| compound | space group | case | method | remark | result |
|---|---|---|---|---|---|
| boron nitride | F-43m, No. 216 | Mn_B defect, charge +1, spin 1/2, about D2d symmetry, nucleus: B with 4 N at 1.56 Å, 5.12 Å from the atom with the most spin, mean of 4 alike | HSE | in a test radical the isotropic part was over 25% off the all-electron value | isotropic hyperfine parameter a for ¹¹B 0.42 MHz; A_dip(¹¹B) (A∥ = A_iso + 2A_dip) 0.17 MHz |
| 4H-silicon carbide | P63mc, No. 186 | B_C–P_Si, 4H polytype, charge +1, spin 1/2, on the quasi-cubic site of C and the quasi-cubic site of Si, about C1 symmetry, nucleus: B with 1 P at 1.87 Å and 3 Si at 1.95 to 2.02 Å, part of the defect and with the most spin | HSE | in a test radical the isotropic part was over 25% off the all-electron value | isotropic hyperfine parameter a for ¹¹B 11.0 MHz; A_dip(¹¹B) (A∥ = A_iso + 2A_dip) 22.1 MHz |
| wurtzite aluminum nitride | - | B_Al–C_N, charge 0, spin 1/2, about C1 symmetry, nucleus: B with 1 C at 1.65 Å and 3 N at 1.66 to 1.69 Å, part of the defect, 1.65 Å from the atom with the most spin | PBEsol on HSE06 geometries | - | isotropic hyperfine parameter a for ¹¹B -15.6 MHz; A_dip(¹¹B) (A∥ = A_iso + 2A_dip) 1.24 MHz; ¹¹B nuclear quadrupole coupling eQV_zz/h -1.12 MHz; spin-up minus spin-down electron count in the atom's Voronoi cell -0.004 electrons |
| wurtzite gallium nitride | - | B_Ga–Mn_Ga, charge 0, spin 2, about C1 symmetry, nucleus: B with 4 N at 1.62 to 1.68 Å, part of the defect, 3.14 Å from the atom with the most spin | PBEsol on HSE06 geometries | - | isotropic hyperfine parameter a for ¹¹B 3.69 MHz; A_dip(¹¹B) (A∥ = A_iso + 2A_dip) 0.83 MHz; ¹¹B nuclear quadrupole coupling eQV_zz/h -0.23 MHz; spin-up minus spin-down electron count in the atom's Voronoi cell 0.016 electrons |